Computed values

## MgGeP2 (magnesium germanium phosphide) (space group I-42d, tetragonal), Ge(Mg)
hybrid DFT (HSE06) results
ε(2+/+) − Ev: 1.11 eV
Ec − ε(2+/+): 1.00 eV
ε(+/0) − Ev: 1.33 eV
Ec − ε(+/0): 0.78 eV